DFT results

harmonic transition-state theory on RPBE//rev-vdW-DF2 predicts that the reaction Rh(CH2CHCHCH2)(Cp)* + O* → Rh(CH2CHCHCH2)* + cyclo[CH(O)CHCHCHCH]* on Rh(111) (remark: an adsorbate's ring lies on the surface, and has nearly left its metal; a lower path, on which other bonds change too, may exist; only an estimate, as no saddle converged) has a log10 of the site-normalized forward rate constant in s⁻¹ at unit coverages, 200 °C of -4.4, a log10 of the site-normalized forward rate constant in s⁻¹ at unit coverages, 300 °C of -1.5 and a log10 of the site-normalized forward rate constant in s⁻¹ at unit coverages, 400 °C of 0.6. harmonic transition-state theory on rev-vdW-DF2 predicts that the reaction Ti(CH2)Cl3* → TiCl3* + CH2* on Si/Ti-terminated C54-TiSi2(131) (axes a < b < c) (remark: this method missed its lab check on barriers) has a log10(k1/s⁻¹), forward step, T = 200 °C of 6.5, a log10(k1/s⁻¹), forward step, T = 300 °C of 7.5, a log10(k1/s⁻¹), forward step, T = 400 °C of 8.2 and a log10 kb (s⁻¹ per site, unit coverages) at 300 °C of 2.0. harmonic transition-state theory on RPBE//rev-vdW-DF2 gives the reaction Cu(hfac)* → Cu* + hfac* on Al/Cu-terminated η2-CuAl(001) (axes b < c < a) (hfac: hexafluoroacetylacetonate) a log10(k1/s⁻¹), forward step, T = 200 °C of 5.6, a log10(k1/s⁻¹), forward step, T = 300 °C of 6.8, a log10(k1/s⁻¹), forward step, T = 400 °C of 7.7 and a log10 kb (s⁻¹ per site, unit coverages) at 300 °C of 6.7. harmonic transition-state theory on optB88-vdW//rev-vdW-DF2 predicts that the reaction IrCl(CO)3* → Ir(CO)3* + Cl* on Si-terminated IrSi(011) (axes b < a < c) precovered with 3.8 N(CH3)2 per nm² (1.57 nm² of surface per periodic cell) (remark: the same calculation in rev-vdW-DF2 missed its lab check on clean surfaces' barriers; it may split as it lands; may be too fast, as any rise to the separated fragments isn't counted) has a log10(k1/s⁻¹), forward step, T = 200 °C of 11.4, a log10(k1/s⁻¹), forward step, T = 300 °C of 11.5 and a log10(k1/s⁻¹), forward step, T = 400 °C of 11.6. harmonic transition-state theory on optB88-vdW//rev-vdW-DF2 gives the reaction Co(Me-amd)2* → Co(Me-amd)* + Me-amd* on Si-terminated CoSi2(111) precovered with 8.1 H per nm² (1.49 nm² cell, Me-amd: N,N'-dimethylacetamidinate) (remark: the same calculation in rev-vdW-DF2 missed its lab check on clean surfaces' barriers; it may split as it lands; the layer has a lower arrangement that the search missed; the saddle has no imaginary mode on a rigid slab; may be too fast, as any rise to the separated fragments isn't counted) a log10(k1/s⁻¹), forward step, T = 200 °C of 5.8, a log10(k1/s⁻¹), forward step, T = 300 °C of 6.9 and a log10(k1/s⁻¹), forward step, T = 400 °C of 7.6. harmonic transition-state theory on optB88-vdW//rev-vdW-DF2 gives NH(ads) → H(ads) + N(ads) on Ir(211) at 9.1 nm⁻² NH precoverage (1.09 nm² of surface per periodic cell) (remark: the same calculation in rev-vdW-DF2 missed its lab check on clean surfaces' barriers; the barrier may be too high, as the path starts above the reactants' lowest state; the layer rearranges into a higher form than its reference, and a lower one may exist) a log10(k1/s⁻¹), forward step, T = 200 °C of 2.5, a log10(k1/s⁻¹), forward step, T = 300 °C of 4.4 and a log10(k1/s⁻¹), forward step, T = 400 °C of 5.8. harmonic transition-state theory on optB88-vdW//rev-vdW-DF2 predicts that the reaction Si2H6* → SiH3SiH2* + H* on Mo(321) precovered with 7.2 Cl per nm² (1.11 nm² cell) (remark: the same calculation in rev-vdW-DF2 missed its lab check on clean surfaces' barriers; the layer rearranges into a higher form than its reference, and a lower one may exist; an adsorbed state may be short-lived; it may split as it lands) has a log10(k1/s⁻¹), forward step, T = 200 °C of 12.1, a log10(k1/s⁻¹), forward step, T = 300 °C of 12.3 and a log10(k1/s⁻¹), forward step, T = 400 °C of 12.4. harmonic transition-state theory on r²SCAN+rVV10//rev-vdW-DF2 predicts that the reaction Mo(N(CH3)2)4* + H* → Mo(N(CH3)2)3* + HN(CH3)2* on Si-terminated tetragonal MoSi2(112) (remark: the same calculation in rev-vdW-DF2 missed its lab check on barriers; the surface itself rearranges; the barrier may be far too high, as the path may not begin at the reactant's lowest pose; only an estimate, as no saddle converged; further bonds break past the saddle) has a log10 of the site-normalized forward rate constant in s⁻¹ at unit coverages, 200 °C of -4.1, a log10 of the site-normalized forward rate constant in s⁻¹ at unit coverages, 300 °C of -0.9, a log10 of the site-normalized forward rate constant in s⁻¹ at unit coverages, 400 °C of 1.4 and a log10 kb (s⁻¹ per site, unit coverages) at 300 °C of -20.3. harmonic transition-state theory on optB88-vdW//rev-vdW-DF2 gives the ligand dissociation step Al(CH3CH(CH2)CH3)F2_ads → AlF2_ads + CH3CH(CH2)CH3_ads on the Al-terminated Ni2Al3(10-11) slab (remark: the same calculation in rev-vdW-DF2 missed its lab check on barriers) a log10(k1/s⁻¹), forward step, T = 200 °C of 5.5, a log10(k1/s⁻¹), forward step, T = 300 °C of 6.7, a log10(k1/s⁻¹), forward step, T = 400 °C of 7.6, a log10 kb (s⁻¹ per site, unit coverages) at 300 °C of 8.6 and a log10 of the reaction probability per incident gas molecule at 300 °C of 0.0. harmonic transition-state theory on optB88-vdW//rev-vdW-DF2 gives the reaction NiCp(NO)* → Ni(Cp)* + NO* on Ni-terminated δ-Ni2Si(100) (axes b < a < c) precovered with 7.6 H per nm² (1.05 nm² of surface per periodic cell) (remark: the same calculation in rev-vdW-DF2 missed its lab check on clean surfaces' barriers; the layer rearranges into a higher form than its reference, and a lower one may exist; may be too fast, as any rise to the separated fragments isn't counted) a log10(k1/s⁻¹), forward step, T = 200 °C of 7.1, a log10(k1/s⁻¹), forward step, T = 300 °C of 8.2, a log10(k1/s⁻¹), forward step, T = 400 °C of 9.0 and a decadic logarithm of the reactive sticking coefficient at 300 °C in the absence of blocking by the layer of 0.0. harmonic transition-state theory on RPBE//rev-vdW-DF2 gives CH3CH2CH* dissociation to CH3CH2C* + H* over Si-terminated HfSi(210) (lattice constants b < c < a) a log10(k1/s⁻¹), forward step, T = 200 °C of 2.9, a log10(k1/s⁻¹), forward step, T = 300 °C of 4.7, a log10(k1/s⁻¹), forward step, T = 400 °C of 6.0 and a log10 kb (s⁻¹ per site, unit coverages) at 300 °C of 7.4. harmonic transition-state theory on rev-vdW-DF2 predicts that the reaction Co(iPr-amd)2* → Co(iPr-amd)* + iPr-amd* on Co/Si-terminated CoSi(100) precovered with 20.5 Co per nm² (1.56 nm² cell, iPr-amd: N,N'-diisopropylacetamidinate) (remark: this method missed its lab check on clean surfaces' barriers; only an estimate, as no saddle converged; may be too fast, as any rise to the separated fragments isn't counted) has a log10(k1/s⁻¹), forward step, T = 200 °C of 2.8, a log10(k1/s⁻¹), forward step, T = 300 °C of 4.5, a log10(k1/s⁻¹), forward step, T = 400 °C of 5.7 and a log10 of the reaction probability per incident gas molecule at 300 °C of 0.0. harmonic transition-state theory on r²SCAN+rVV10//rev-vdW-DF2 predicts that Al(CH3)2Cl* dissociating into Al(CH3)2* and Cl* on Al/Ni-terminated NiAl (110) precovered with 2.4 1-dimethylamino-2-propoxide per square nanometre (1.64 nm² cell, dmap: 1-dimethylamino-2-propoxide) (remark: the same calculation in rev-vdW-DF2 missed its lab check on clean surfaces' barriers; the layer has a lower arrangement that the search missed; may be too fast, as any rise to the separated fragments isn't counted) has a log10(k1/s⁻¹), forward step, T = 200 °C of 10.1, a log10(k1/s⁻¹), forward step, T = 300 °C of 10.6 and a log10(k1/s⁻¹), forward step, T = 400 °C of 10.9. harmonic transition-state theory on rev-vdW-DF2 gives the reaction Pt(CH3)3(Cp)* → Pt(CH2)(CH3)2(Cp)* + H* on Si-terminated PtSi(011) (axes b < a < c) precovered with 15.8 Si per nm² (1.58 nm² cell) (remark: this method missed its lab check on clean surfaces' barriers; the search may have missed a lower arrangement of the layer; may be too fast, as any rise to the separated fragments isn't counted) a log10(k1/s⁻¹), forward step, T = 200 °C of -5.3, a log10(k1/s⁻¹), forward step, T = 300 °C of -2.2, a log10(k1/s⁻¹), forward step, T = 400 °C of 0.0 and a log10 of the reaction probability per incident gas molecule at 300 °C of -15.0. harmonic transition-state theory on r²SCAN+rVV10//rev-vdW-DF2 predicts that Ru(CO)5* dissociation into Ru(CO)4* and CO* on Ru(0001) (remark: the same calculation in rev-vdW-DF2 missed its lab check on barriers; a ligand is bound by another atom than usual; it probably has a faster way to split) has a log10(k1/s⁻¹), forward step, T = 200 °C of 12.0, a log10(k1/s⁻¹), forward step, T = 300 °C of 12.2 and a log10(k1/s⁻¹), forward step, T = 400 °C of 12.3. harmonic transition-state theory on optB88-vdW//rev-vdW-DF2 predicts that the reaction HI* + O* → OH* + I* on Al-terminated D023-ZrAl3(110) (remark: the same calculation in rev-vdW-DF2 missed its lab check on barriers; no saddle was found on the path) has a log10 of the site-normalized forward rate constant in s⁻¹ at unit coverages, 200 °C of 11.5, a log10 of the site-normalized forward rate constant in s⁻¹ at unit coverages, 300 °C of 11.9, a log10 of the site-normalized forward rate constant in s⁻¹ at unit coverages, 400 °C of 12.1 and a log10 kb (s⁻¹ per site, unit coverages) at 300 °C of 2.0. harmonic transition-state theory on RPBE//rev-vdW-DF2 gives the reaction Ni(acac)2* → Ni(CH3C(O)CHC(CH2)O)(acac)* + H* on Ni/Si-terminated NiSi(111) precovered with 2.6 N(CH3)2 per nm² (1.54 nm² cell, acac: acetylacetonate) (remark: the layer rearranges into a higher form than its reference, and a lower one may exist; an adsorbed state may be short-lived; a lower path, on which other bonds change too, may exist; only an estimate, as no saddle converged; may be too fast, as any rise to the separated fragments isn't counted; the reactant is unbound in this method, so this means little) a log10(k1/s⁻¹), forward step, T = 200 °C of -3.8, a log10(k1/s⁻¹), forward step, T = 300 °C of -0.8 and a log10(k1/s⁻¹), forward step, T = 400 °C of 1.3. harmonic transition-state theory on rev-vdW-DF2 predicts that the WSi2(112) surface reaction SiHCl3* → SiHCl2* + Cl* (tetragonal structure, Si-terminated slab, 14.5 at./nm² of preadsorbed Si) (1.24 nm² of surface per periodic cell) (remark: this method missed its lab check on clean surfaces' barriers; an adsorbed state may be short-lived; the search may have missed a lower arrangement of the layer; the saddle is mainly another motion than the bond's breaking) has a log10(k1/s⁻¹), forward step, T = 200 °C of 8.2, a log10(k1/s⁻¹), forward step, T = 300 °C of 8.9 and a log10(k1/s⁻¹), forward step, T = 400 °C of 9.4. harmonic transition-state theory on r²SCAN+rVV10//rev-vdW-DF2 gives the reaction Hf(NH3)(Cp)* → Hf(NH2)(Cp)* + H* on Hf/N-terminated HfN(100) (remark: the same calculation in rev-vdW-DF2 missed its lab check on barriers; the barrier may be too low, as DFT didn't follow the whole path) a log10(k1/s⁻¹), forward step, T = 200 °C of 11.3, a log10(k1/s⁻¹), forward step, T = 300 °C of 11.4, a log10(k1/s⁻¹), forward step, T = 400 °C of 11.5 and a log10 kb (s⁻¹ per site, unit coverages) at 300 °C of -8.9. harmonic transition-state theory on r²SCAN+rVV10//rev-vdW-DF2 predicts that H2O(ads) → OH(ads) + H(ads) over O-precovered (13.4 per nm²) Ru/Si-terminated RuSi(110) of the CsCl type (0.97 nm² of surface per periodic cell) (remark: the same calculation in rev-vdW-DF2 missed its lab check on clean surfaces' barriers; the surface itself rearranges; the layer has a lower arrangement that the search missed; the layer rearranges into a higher form than its reference, and a lower one may exist; may include a further rebuilding of the surface) has a log10(k1/s⁻¹), forward step, T = 200 °C of 3.0, a log10(k1/s⁻¹), forward step, T = 300 °C of 4.7 and a log10(k1/s⁻¹), forward step, T = 400 °C of 5.9. harmonic transition-state theory on RPBE//rev-vdW-DF2 predicts that the reaction TiI4* → TiI3* + I* on Al-terminated γ-TiAl(110) precovered with 8.8 H per nm² (1.37 nm² of surface per periodic cell) (remark: may be too fast, as any rise to the separated fragments isn't counted; DFT didn't follow the whole path) has a log10(k1/s⁻¹), forward step, T = 200 °C of 10.8, a log10(k1/s⁻¹), forward step, T = 300 °C of 11.1, a log10(k1/s⁻¹), forward step, T = 400 °C of 11.3 and a decadic logarithm of the reactive sticking coefficient at 300 °C in the absence of blocking by the layer of 0.0. harmonic transition-state theory on optB88-vdW//rev-vdW-DF2 gives the reaction CFCCHC(CF2)O* → CF2CCHCCF* + O* on Al/Cu-terminated θ-CuAl2(101) (remark: the same calculation in rev-vdW-DF2 missed its lab check on barriers; the surface itself rearranges) a log10(k1/s⁻¹), forward step, T = 200 °C of 8.1, a log10(k1/s⁻¹), forward step, T = 300 °C of 9.1 and a log10(k1/s⁻¹), forward step, T = 400 °C of 9.8.